Simulation summary

InGaZnO4 with an amorphous structure, H atom (of a hydroxyl; nearest O at 1.003 and 1.52 Å; its O has Ga at 1.83 Å (which has 4 O), Zn at 1.97 Å (4 O)) at interstitial H (charge -1; as a hydroxyl; nearest metals Zn at 2.4 Å, Ga at 2.5 Å, Ga at 2.5 Å, In at 2.7 Å and Zn at 3.2 Å) by HSE06 on r²SCAN geometries (remark: such values missed their lab check, which had only other elements; a learned potential made the glass; metals trap two of the electrons, and in HSE06 such forms are almost never as stable as charge +1; includes a lasting rearrangement of the glass) => ²H quadrupole coupling constant C_Q 0.180 MHz, EFG tensor asymmetry 0.05